r2SCAN gives hexagonal AgRhSe₂ [#194] an average electron effective mass of 0.26 mₑ.
r2SCAN+U predicts that triclinic Na₂MnP₂O₇ [#2] has an average electron effective mass of 0.50 mₑ.
r2SCAN predicts that orthorhombic Li₂ZnCl₄ [#62] has an average electron effective mass of 0.58 mₑ.
r2SCAN+U predicts that MnInTeO6 [Pc] has an average electron effective mass of 2.40 mₑ.